Simulation summary

1. SiO₂(101) surface (α-cristobalite) bearing 4.9 OH/nm² as single silanols, reaction O-VO(OiPr)2* + H → O-VO(OiPr)* + iPrOH (ligand's removal by a hydrogen atom; following O-H* + VO(OiPr)3 → O-VO(OiPr)2* + iPrOH; the grafted V is bonded to one O of the surface), 1.63 nm² cell: ωB97M-V//r2SCAN+rVV10 (remark: not checked against measurements) adsorption energy before reaction (negative if bound) 0.04 eV, reaction energy (from the separated reactants to the separated products) -1.70 eV, reaction energy (from the separated reactants to the adsorbed products, before desorption) -2.88 eV, desorption energy of the gaseous product 1.19 eV
2. (OH + H)/Ge(100)-(2×1) (one pair on each dimer, every OH on the same side of the row), etch step (*Ge)2(*GeH)Ge(OH) + HF(g) → (*Ge)2(*GeH)GeF + H2O(g) (HF replacing OH), at the Ge that starts bonded to O at 1.80, Ge at 2.44, Ge at 2.45 and Ge at 2.52 Å, whose 1.80 Å bond breaks, 1.28 nm² cell: rev-vdW-DF2//r2SCAN+rVV10 (remark: not checked against measurements) adsorption energy before reaction (negative if bound) -0.80 eV, reaction energy (from the separated reactants to the separated products) -0.28 eV, reaction energy (from the separated reactants to the adsorbed products, before desorption) -0.81 eV, desorption energy of the gaseous product 0.52 eV
3. pristine rutile GeO₂(110), etch step *GeF + HF(g) → *GeF-F + H (on 1 O) (HF splitting its H-F bond; once the site has reacted with 1 HF), 1.07 nm² cell: HSE06-D3(BJ)//r2SCAN+rVV10 (remark: not checked against measurements; sensitive to the slab's thickness) adsorption energy before reaction (negative if bound) -0.78 eV
4. Si₀.₂₅Ge₀.₇₅(001) 2×1 surface with spectator H adatoms away from the reaction site, its in-plane lattice fixed to that of Si (−3.0% strain), reaction Ge2H6(g) → GeH3* + GeH3* (dissociative adsorption) at the two atoms of one dimer (bare Si and bare Si), 2.36 nm² cell: HSE06-D3(BJ)//r2SCAN+rVV10 with a ωB97M-V cluster correction (remark: not checked against measurements; one random arrangement of the alloy) adsorption energy before reaction (negative if bound) -0.67 eV, reaction energy (from the separated reactants to the product) -2.77 eV
5. hydroxylated rutile SnO₂(110) with 4.7 on-top OH and 4.7 bridging OH per square nanometre, reaction O-H* + WF6 → O-WF5* + HF (first ligand exchange), 1.29 nm² cell: r2SCAN+rVV10 (remark: not checked against measurements; other bonds change too; sensitive to the slab's thickness) adsorption energy before reaction (negative if bound) -0.87 eV
6. hydroxylated wz-ZnO(101̄0) surface bearing 3.0 terminal and 3.0 bridging OH plus 3.0 H₂O per nm², reaction O-H* + InMe3 → O-InMe2* + CH4 (first ligand exchange), 1.34 nm² cell: HSE06-D3(BJ)//r2SCAN+rVV10 (remark: not checked against measurements; other bonds change too) adsorption energy before reaction (negative if bound) -1.03 eV
7. hydroxylated monoclinic HfO₂(1̄11) with 2.3 terminal and 2.3 bridging OH/nm², reaction O-W(NtBu)2(NMe2)* + H2O → O-W(NtBu)2(OH)* + HNMe2 (co-reactant's ligand exchange; following O-H* + W(NtBu)2(NMe2)2 → O-W(NtBu)2(NMe2)* + HNMe2; the grafted W is bonded to two O of the surface), 1.31 nm² cell: r2SCAN+rVV10 (remark: not checked against measurements) adsorption energy before reaction (negative if bound) -1.32 eV, reaction energy (from the separated reactants to the separated products) -0.35 eV, reaction energy (from the separated reactants to the separated products, at the best site found) -0.53 eV, reaction energy (from the separated reactants to the adsorbed products, before desorption) -1.05 eV, desorption energy of the gaseous product 0.71 eV
8. 4H-SiC(112̄0) passivated with hydrogen except at the sites involved, reaction SiH2(g) + CH3* → CH2(SiH3)* (insertion in a surface bond) at a surface Si atom, a neighbouring C bears H, 1.07 nm² cell: rev-vdW-DF2//r2SCAN+rVV10 (remark: not checked against measurements) adsorption energy before reaction (negative if bound) -0.43 eV, reaction energy (from the separated reactants to the product) -2.51 eV
9. amorphous Al2O3 with 7.2 OH per nm², reaction O-H* + SiH3(NiPr2) → O-SiH3* + HNiPr2 (first ligand exchange), 1.11 nm² cell: RPBE//r2SCAN+rVV10 (remark: not checked against measurements; one patch of a glass that a learned potential made) adsorption energy before reaction (negative if bound) 0.37 eV, reaction energy (from the separated reactants to the separated products) -0.62 eV, reaction energy (from the separated reactants to the separated products, at the best site found) -0.72 eV, reaction energy (from the separated reactants to the adsorbed products, before desorption) 0.21 eV, desorption energy of the gaseous product -0.83 eV
10. β-Si3N4(0001) with 6.0 NH2 and 6.0 NH per nm², reaction N-Zr(C5H5)(NMe2)2* + N2H4 → N-Zr(C5H5)(NMe2)(NHNH2)* + HNMe2 (co-reactant's ligand exchange; following N-H* + ZrCp(NMe2)3 → N-Zr(C5H5)(NMe2)2* + HNMe2; the grafted Zr is bonded to one NH of the surface), 1.50 nm² cell: r2SCAN+rVV10 (remark: not checked against measurements) adsorption energy before reaction (negative if bound) -0.54 eV, reaction energy (from the separated reactants to the separated products) 0.02 eV, reaction energy (from the separated reactants to the separated products, at the best site found) -0.50 eV, reaction energy (from the separated reactants to the adsorbed products, before desorption) -0.15 eV, desorption energy of the gaseous product 0.17 eV
11. unpassivated clean InSb(110) surface, reaction Al(CH3)3(g) → Al(CH3)2* + CH3* (dissociative adsorption; Al(CH3)2 goes to the Sb atom and CH3 to the In atom) at two bonded surface atoms (bare In and bare Sb), 1.80 nm² cell: rev-vdW-DF2//r2SCAN+rVV10 (remark: not checked against measurements) adsorption energy before reaction (negative if bound) -0.59 eV, reaction energy (from the separated reactants to the product) -0.55 eV
12. H-covered Ge(001)-2×1, reaction SnH4(g) + H* → SnH3* + H2(g) (exchange with a surface group; the two bonds swap partners) at a surface Sn atom next to Ge, 2.56 nm² cell: HSE06-D3(BJ)//r2SCAN+rVV10 (remark: not checked against measurements) adsorption energy before reaction (negative if bound) -0.37 eV, reaction energy (from the separated reactants to the separated products) -0.92 eV, reaction energy (from the separated reactants to the adsorbed products, before desorption) -1.00 eV, desorption energy of the gaseous product 0.07 eV
13. otherwise adsorbate-free GaN(112̄0) surface, reaction NH3(g) + C2H5* → NH2* + C2H6(g) (exchange with a surface group; the molecule's H atom bonds to the surface group's C atom, and the rest of the molecule stays on the surface) at a surface Ga atom, a neighbouring N bears H, 1.14 nm² cell: rev-vdW-DF2//r2SCAN+rVV10 (remark: not checked against measurements) adsorption energy before reaction (negative if bound) -1.75 eV, reaction energy (from the separated reactants to the separated products) 0.22 eV, reaction energy (from the separated reactants to the separated products, at the best site found) -0.55 eV, reaction energy (from the separated reactants to the adsorbed products, before desorption) -0.08 eV
14. MgO(100) clean surface, reaction TiCl4 → TiCl3* + Cl* (dissociative adsorption), 1.41 nm² cell: RPBE//r2SCAN+rVV10 (remark: not checked against measurements) adsorption energy before reaction (negative if bound) -0.70 eV, reaction energy (from the separated reactants to the product, at the best site found) 0.91 eV
15. otherwise clean InN(10-10), reaction H2(g) + C2H5* → H* + C2H6(g) (exchange with a surface group; the molecule's H atom bonds to the surface group's C atom, and the rest of the molecule stays on the surface) at a surface In atom, a neighbouring N bears H, 1.61 nm² cell: RPBE//r2SCAN+rVV10 (remark: not checked against measurements) adsorption energy before reaction (negative if bound) 0.04 eV, reaction energy (from the separated reactants to the separated products) -0.22 eV, reaction energy (from the separated reactants to the adsorbed products, before desorption) -0.07 eV, desorption energy of the gaseous product -0.15 eV
16. Si(100)-(2×1), with one F on each dimer atom, etch step (*Si)GeF3 + F2(g) → *SiF + GeF4(g) (F2 breaking the last Ge-Si back bond; once the site has reacted with 2 F2; Ge in place of the reacting Si atom), 1.18 nm² cell: HSE06-D3(BJ)//r2SCAN+rVV10 (remark: not checked against measurements) adsorption energy before reaction (negative if bound) -0.05 eV
17. clean InP(110) surface, etch step *InF + HF(g) → *InF-F + H (on 1 P), where F is shared with In (HF splitting its H-F bond; once the site has reacted with 1 HF), 1.47 nm² cell: RPBE//r2SCAN+rVV10 (remark: not checked against measurements) adsorption energy before reaction (negative if bound) -0.68 eV, reaction energy (from the separated reactants to the product) -0.30 eV
18. unpassivated clean GaAs(110) surface, reaction Ga(CH3)3(g) → Ga(CH3)2* + CH3* (dissociative adsorption; Ga(CH3)2 goes to the As atom and CH3 to the In atom) at two bonded surface atoms (bare In and bare As), 1.35 nm² cell: RPBE//r2SCAN+rVV10 (remark: not checked against measurements; the adsorbed state is at another site) adsorption energy before reaction (negative if bound) 0.24 eV
19. TiN(111) with a full monolayer of NH in the next-layer N positions, reaction N-H* + SiH2(NEt2)2 → N-SiH2(NEt2)* + HNEt2 (first ligand exchange), 0.93 nm² cell: rev-vdW-DF2//r2SCAN+rVV10 (remark: not checked against measurements) adsorption energy before reaction (negative if bound) -0.74 eV, reaction energy (from the separated reactants to the separated products) 0.45 eV, reaction energy (from the separated reactants to the separated products, at the best site found) -0.71 eV
20. Si₀.₅Ge₀.₅(100)-(2×1):H (one H per dimer atom), etch step Cl2(g) → Cl (on a further Si) + Cl (on the site's neighbour Si), with the surface's Si-Si parted, and Si-H formed (the first reaction of Cl2 near the Si-Si back bond of (*GeH)(*Si)2SiH), near the site: one Si that starts bonded to Si at 2.35, Ge at 2.38, Ge at 2.40 and Ge at 2.41 Å, 1.22 nm² cell: RPBE//r2SCAN+rVV10 (remark: not checked against measurements; one random arrangement of the alloy) adsorption energy before reaction (negative if bound) 0.08 eV, reaction energy (from the separated reactants to the product) -1.03 eV
21. bare Al(111), reaction AlMe2(OiPr) → AlMe(OiPr)* + Me* (dissociative adsorption), 1.10 nm² cell: r2SCAN+rVV10 (remark: not checked against measurements) adsorption energy before reaction (negative if bound) -1.61 eV, reaction energy (from the separated reactants to the product) -1.07 eV, reaction energy (from the separated reactants to the product, at the best site found) -1.25 eV
22. unpassivated clean GaAs(110) surface, reaction AsH3(g) → AsH2* + H* (dissociative adsorption; AsH2 goes to the Ga atom and H to the Sb atom) at two bonded surface atoms (bare Ga and bare Sb), 1.35 nm² cell: rev-vdW-DF2//r2SCAN+rVV10 (remark: not checked against measurements) adsorption energy before reaction (negative if bound) -0.50 eV, reaction energy (from the separated reactants to the product) -0.01 eV, reaction energy (from the separated reactants to the product, at the best site found) -0.46 eV
23. clean c(4×4)β-reconstructed AlAs(001) surface, reaction Al(CH3)3(g) → Al(CH3)2* + CH3* (dissociative adsorption) at the two atoms of one dimer (bare As and bare As), the dimer is the middle one of its block, 1.28 nm² cell: RPBE//r2SCAN+rVV10 (remark: not checked against measurements) adsorption energy before reaction (negative if bound) 0.16 eV, reaction energy (from the separated reactants to the product) 0.03 eV
24. bare NiO(100), etch step CH3F(g) → CH3 (on 1 Ni) + F (on 1 Ni) (CH3F breaking its C-F bond), 1.38 nm² cell: r2SCAN+rVV10 (remark: not checked against measurements; no Hubbard U) adsorption energy before reaction (negative if bound) -0.49 eV, reaction energy (from the separated reactants to the product) 0.47 eV